Computed values

With r²SCAN, we obtain for CsCu5TeSe2 [Pm, monoclinic] a formation energy of -0.33 eV per atom.
With GGA-PBEsol, we obtain for the Zn/P/2-layer AlP/GaP(110) heterostructure a log10 of the density of mid-gap states of 13.21 per eV and cm² and a work of separation of 1.32 J/m².